Calculated properties

- La₂Zr₂O₇ (lanthanum zirconate) (space group Cmc2₁): r²SCAN elastic constant (C11) 303 GPa, elastic constant (C12) 92.4 GPa, elastic constant (C13) 94.6 GPa, elastic constant (C22) 127 GPa, elastic constant (C23) 47.5 GPa, elastic constant (C33) 187 GPa
- Cu2MgSiTeSe3 (space group Cm): r²SCAN elastic constant (C44) 34.5 GPa, elastic constant (C55) 34.5 GPa, elastic constant (C66) 15.9 GPa, elastic constant (C15) 1.3 GPa, elastic constant (C25) -0.4 GPa, elastic constant (C35) 1.2 GPa
- In3AsP2 (space group Cc): r2SCAN+rVV10 and r2SCAN elastic constant (C46) -10.7 GPa
- Cu3VTe2S2 (space group Cmm2): r²SCAN elastic constant (C11) 98.6 GPa, elastic constant (C12) 23.9 GPa, elastic constant (C13) 23.9 GPa, elastic constant (C22) 69.9 GPa, elastic constant (C23) 19.9 GPa, elastic constant (C33) 73.3 GPa
- Cs₃VO(CO₃)(O₂)₂ (space group Cm): r²SCAN elastic constant (C44) 12.9 GPa, elastic constant (C55) 10.8 GPa, elastic constant (C66) 5.5 GPa, elastic constant (C15) -0.5 GPa, elastic constant (C25) -1.0 GPa, elastic constant (C35) -1.1 GPa
- Y₃TaO₇ (space group C222₁): r²SCAN elastic constant (C44) 104 GPa, elastic constant (C55) 98.3 GPa, elastic constant (C66) 77.5 GPa
- YBiMg₂O₆ (space group R3): r²SCAN elastic constant (C15) -9.5 GPa
- Cd₄BeSe₅ (space group I4̄): r2SCAN+rVV10 and r2SCAN elastic constant (C11) 78.9 GPa, elastic constant (C12) 44.5 GPa, elastic constant (C13) 51.0 GPa, elastic constant (C33) 76.4 GPa, elastic constant (C44) 27.1 GPa, elastic constant (C66) 21.7 GPa
- Ga₂SiSe (space group I4̄2d): r²SCAN elastic constant (C11) 98.0 GPa, elastic constant (C12) 48.9 GPa, elastic constant (C13) 45.0 GPa, elastic constant (C33) 103 GPa, elastic constant (C44) 47.4 GPa, elastic constant (C66) 50.2 GPa
- Al9Si2O16(BO3) (space group Cm): r²SCAN elastic constant (C46) 5.7 GPa
- Ba₂BiO₄ (space group C2): r²SCAN elastic constant (C11) 164 GPa, elastic constant (C12) 64.3 GPa, elastic constant (C13) 63.6 GPa, elastic constant (C22) 121 GPa, elastic constant (C23) 71.6 GPa, elastic constant (C33) 122 GPa
- ordered BaHf₀.₇₅Ti₀.₂₅O₃ (space group Amm2): r²SCAN elastic constant (C11) 324 GPa, elastic constant (C12) 89.8 GPa, elastic constant (C13) 90.3 GPa, elastic constant (C22) 289 GPa, elastic constant (C23) 86.5 GPa, elastic constant (C33) 278 GPa
- Pb₃Mg₃(TeO₆)(PO₄)₂ (space group P321): r²SCAN elastic constant (C11) 112 GPa, elastic constant (C12) 56.6 GPa, elastic constant (C13) 57.1 GPa, elastic constant (C33) 143 GPa, elastic constant (C44) 26.0 GPa, elastic constant (C14) 8.1 GPa
- Nd₄O₄Se₃ (space group Amm2): r²SCAN elastic constant (C11) 167 GPa, elastic constant (C12) 49.9 GPa, elastic constant (C13) 49.4 GPa, elastic constant (C22) 185 GPa, elastic constant (C23) 61.3 GPa, elastic constant (C33) 129 GPa
- BaMoSbO6 (space group P312): r2SCAN+U and HSE06 elastic constant (C11) 213 GPa, elastic constant (C12) 116 GPa, elastic constant (C13) 45.7 GPa, elastic constant (C33) 90.4 GPa, elastic constant (C44) 28.7 GPa, elastic constant (C15) -15.8 GPa
- LiB₆C (space group Amm2): r²SCAN elastic constant (C11) 598 GPa, elastic constant (C12) 15.7 GPa, elastic constant (C13) 73.9 GPa, elastic constant (C22) 388 GPa, elastic constant (C23) 60.8 GPa, elastic constant (C33) 588 GPa